1. Al$_{3}$S$_{4}$ [Fd$\bar{3}$m]: r2SCAN density 2.757 g/cm³, mean distance to the nearest neighbour 2.334 Å, lattice constant a 10.03 Å, shortest distance from Al to another atom 2.293 Å
2. Pd6CuIn2 [C2/m]: PBEsol density 11.24 g/cm³, mean distance to the nearest neighbour 2.654 Å, lattice constant a 7.521 Å, lattice constant b 4.507 Å, lattice constant c 8.129 Å, β of the conventional cell 93.10 °
3. In$_{3}$B$_{2}$As$_{2}$Sb$_{3}$ [R3m]: r2SCAN density 5.572 g/cm³, mean distance to the nearest neighbour 2.469 Å, lattice constant a 4.155 Å, lattice constant c 52.69 Å, mean distance from the B site to its 4 nearest neighbours 2.414 Å
4. TaCo4Al3 [P4/mmm]: r2SCAN density 8.688 g/cm³, mean distance to the nearest neighbour 2.462 Å, lattice constant a 2.791 Å, lattice constant c 12.21 Å, mean distance from the Ta site to its 8 nearest neighbours 2.672 Å
5. KInS$_{2}$ [Pna2$_{1}$]: r2SCAN density 3.167 g/cm³, mean distance to the nearest neighbour 2.623 Å, lattice constant a 6.538 Å, lattice constant b 10.70 Å, lattice constant c 6.539 Å, mean distance from the K site to its 4 nearest neighbours 3.175 Å
6. Au$_{3}$BiS$_{4}$ [C2/m]: r2SCAN density 8.882 g/cm³, mean distance to the nearest neighbour 2.481 Å, lattice constant a 10.07 Å, lattice constant b 8.029 Å, lattice constant c 4.295 Å, β of the conventional cell 92.00 °
7. MnGe3S2Te2 [R-3m]: r2SCAN density 5.466 g/cm³, mean distance to the nearest neighbour 2.795 Å, lattice constant a 4.003 Å, lattice constant c 38.89 Å, mean distance from the Mn site to its 6 nearest neighbours 2.680 Å
8. cubic TiAl$_{3}$, -3% uniaxial strain along [110]: r2SCAN density 3.524 g/cm³, mean distance to the nearest neighbour 2.712 Å, shortest distance from Al to its first shell of neighbours 2.712 Å, longest distance from Al to its first shell of neighbours 2.808 Å, mean transverse strain 0.625 % [observed: unstrained TiAl3 (I4/mmm): density 3.36 g/cm³]